DFT results

[r2SCAN+rVV10 shifted to the HSE06 gap] In2AlSbSe6 (C2/c): RI (589 nm, ⊥ bc plane) = 2.89, refractive index at 589 nm for light polarized along b = 3.10, refractive index n in the crystallographic c direction at λ = 589 nm = 3.34